Computed values

Within GGA-PBEsol, ScMn2AlC (P4/mmm) (spins alternating (001) planes) is found to have a c of 3.835 Å, a ρ_calc of 5.092 g/cc and a mean nearest-neighbour distance of 2.123 Å.
Within vdW-DF-cx, palladium diselenide (Pa-3) (+4.5% biaxial strain in the (001) plane) is found to have a D(E) averaged from about 0.4 eV below to about 0.4 eV above E_F of 0.544 states/eV per atom.
ordered Hf0.5Zr0.5O2 (P4/mmm) was studied in HSE, where its calculated lowest direct band-gap energy E_dir equals 5.008 eV.
Within PET-OMat-S (machine-learned potential), Ni3Au5 (P4mm) is found to have an atomic volume of 15 Å³/atom.